First-principles data

| formula | space group | case | functional | remark | result |
|---|---|---|---|---|---|
| amorphous In-Zn oxide (In:Zn = 5:1) | - | O atom (bonded to 4 In; 2.97 Å from the defect) at an O vacancy holding one H (charge +1; as H on metal; the missing O was bonded to 3 In; nearest metals In at 1.9 Å, In at 2.0 Å, In at 2.1 Å, In at 3.6 Å and In at 3.7 Å) | DFT (r2SCAN) | such values missed their lab check; a learned potential made the glass | ¹⁷O NMR quadrupolar coupling parameter C_Q 2.54 MHz; quadrupolar asymmetry parameter ηQ 0.44 |
| gaseous BF2Br | - | name: bromodifluoroborane | G0W0@ωB97X-D3(BJ)//ωB97X-D3(BJ) | not checked against measurements | binding energy of occupied level 8, counted from the highest, with levels of like energy grouped 20.8 eV; binding energy of occupied level 9, counted from the highest, with levels of like energy grouped 25.3 eV; binding energy of occupied level 10, counted from the highest, with levels of like energy grouped 38.6 eV; binding energy of occupied level 11, counted from the highest, with levels of like energy grouped 39.5 eV |
| reaction Zr(CH3O)(MeCp)2(CH3)(g) + 11/4 [Al(CH3)2Cl]2(g) → ZrAl3(s) + 2/3 Al(CH3)3(g) + 11/6 AlCl3(g) + 11/3 cyclo[C(CH2)CHCHCHCH](g) + CO(g) + 25/2 H2(g) | - | - | rev-vdW-DF2 | this method missed its lab check, putting depositions too far uphill | reaction energy (electronic) 16.90 eV; ΔrG at 200 °C, pi = 1 bar for every gas 5.33 eV; ΔrG at 300 °C, pi = 1 bar for every gas 3.44 eV; ΔrG at 400 °C, pi = 1 bar for every gas 1.54 eV |
| CH₃O(ads) → CH₃(ads) + O(ads) on the Rh(100) surface | - | - | r²SCAN+rVV10//rev-vdW-DF2 | the same calculation in rev-vdW-DF2 missed its lab check | Ea from the adsorbed reactant 1.52 eV |
| hydroxylated anatase TiO2(001), with 4.7 terminal OH per nm² | - | N atom (in C6H18N3Zr; bonded to 2 C and Zr, and to Ti of the surface; one of 2 alike) of the adsorbed product of the step O-H* + Zr(NMe2)4 → O-Zr(NMe2)3* + HNMe2, coverage 0.78 per nm² | r²SCAN+rVV10 | the real surface's full reconstruction is left out; the product may have lower forms | minimum bond distance r_min(N–C) 1.46 Å; longest N–C bond length 1.48 Å; bond distance R(N–Zr) 2.36 Å; N(adsorbate)-Ti(surface) bond distance 2.11 Å; height relative to the topmost heavy atom of the surface before adsorption 0.6 Å |
| HfBr₂* + H* -> HfBr* + HBr* on Hf/N-terminated HfN (100) | - | - | harmonic transition-state theory on rev-vdW-DF2 | this method missed its lab check on barriers; a lower path, on which other bonds change too, may exist; freeing the products takes more than this barrier; a reactant or product has no intact minimum | log10 k_fwd (s⁻¹ per site, unit coverages) at 200 °C -22.7; log10 k_fwd (s⁻¹ per site, unit coverages) at 300 °C -16.4; log10 k_fwd (s⁻¹ per site, unit coverages) at 400 °C -12.0 |
| bare m-HfO₂(1̄11) surface | - | surface Hf atom (bonded to 6 O, and to Cl of the adsorbate; 1.1 Å below the adsorbate-free surface's top heavy atom; one of 2 alike) beside intact adsorbed TaCl5, coverage 0.76 per nm² | HSE06 ΔSCF on r²SCAN+rVV10 geometries | its lab check passed, but had no case like this; its calibration, in a metal, may not carry over; less sure for a transition metal in a compound | Hf 4f7/2 core-level binding energy (CLBE, from the surface's pre-adsorption vacuum level, aligned to one measured peak) 21.67 eV |
| HfO₂:(La,H) in the polar Pca2₁ phase, 3.12% cation-site La and 1.56% anion-site H | - | stress-free, one quasi-random Hf31LaO63H cell, uniform polarization reversal with oxygen crossing the cation planes, through Pbcm | DFT-PBEsol | the same calculation in r2SCAN+rVV10 missed its lab check; real films switch at far lower fields | forward-switching intrinsic Ec, from the steepest gradient of the energy–polarization path 17.7 MV/cm; intrinsic coercive field for backward switching, from the steepest slope of the energy path 17.7 MV/cm |
| Cu | Fm-3m | in tension along [211], other stresses relaxed | DFT (r2SCAN) | - | frequency of the softest non-translational phonon mode in a small supercell under 5% tensile strain (negative values denote imaginary modes) 2.54 THz; frequency of the softest non-translational phonon mode in a small supercell under 7.5% tensile strain (negative values denote imaginary modes) 2.04 THz |
| Si4O5N2 on Si(001) | - | Si atom (bonded to 1 H at 1.50 Å and 3 Si at 2.32 to 2.36 Å; 4.6 Å from the defect's centre; 0.9 Å into the Si from the interface) at interstitial H (charge +1; 1.3 Å into the Si from the interface) in a stack | PBEsol ΔSCF on HSE06 geometries | atoms' shifts narrowly missed their lab check; one small model of the interface; the frozen core made Si's shifts 12% too large in test molecules | ΔBE (Si 2p, same atom, with defect minus without) 0.25 eV; initial-state component of the Si 2p CLS vs. the same atom in the defect-free cell 0.27 eV; final-state relaxation contribution to the Si 2p BE shift vs. the same atom with no defect -0.02 eV |
| ZnInGaO₄ (indium gallium zinc oxide) | R3m, no. 160 | Au dopant on an In site, ordered model, neutral, 1e20 defects/cm³, averaged over directions | PBEsol (partly with r²SCAN force constants) + T-matrix and Boltzmann transport | the same calculation in r2SCAN missed its lab check; the real, disordered material conducts heat much less well | κL (300 K, defect mass perturbation only) 20.5 W/m·K; lattice thermal conductivity at room temperature with defect scattering from force-constant changes only 20.5 W/m·K |
| the reaction SiH(CH3)3* → SiH(CH3)2* + CH3* on Ir(111) precovered with 2.5 Me-amd per nm² | - | 1.61 nm² cell, Me-amd: N,N'-dimethylacetamidinate | r²SCAN+rVV10//rev-vdW-DF2 | the same calculation in rev-vdW-DF2 missed its lab check on clean surfaces' barriers | Ea from the adsorbed reactant 1.89 eV; Ea,app (from the gas-phase reactant) 1.24 eV |
| H_i close to the Si(001)–HfO₂ boundary | - | 0.1 Å into the amorphous HfO2 from interface 2, the lower (001) face of Si against HfO2, bonded to 1 O at charge +1, bonded to 1 H at charge -1 | HISS | one site in one model; shallow levels aren't counted; the defect moves or rebonds away from this site; its depth differs with its charge | energetically favored charge state with EF at the VBM of silicon 1 e; q(EF = EC), Si -1 e |
| gas-phase ion-pair production with cation rearrangement (e⁻ + MgH(NiPr₂) → Mg(NiPr₂)⁺ + H⁻ + e⁻) | - | - | ωB97M-V//ωB97X-D3(BJ) | not checked against measurements | thermochemical onset at 0 K 8.73 eV |
| InP (indium(III) phosphide) | F4̄3m, no. 216 | silicon on the phosphorus sublattice at the P core of an undissociated 60° perfect dislocation, Burgers vector 1/2⟨110⟩, line along ⟨110⟩, glide plane (111), core structure: glide set, with a 5/7 ring and a single period, one defect per 16.7 Å of line | DFT (r2SCAN) | - | nearest-neighbour distance of Si in the bulk, charge state -1 2.53 Å; q_Löwdin(Si), bulk, defect charge -1 -0.29 e |
| lone Cu adatom on stepped Os(0001) at the B step (triangular microfacet) | - | - | r²SCAN+rVV10 | - | energy at the lower step edge relative to the terrace -0.508 eV |